{"compound": "La3FeSb", "space_group": "P4mm", "method": "DFT (PBEsol)", "E_form [eV per atom]": -0.51}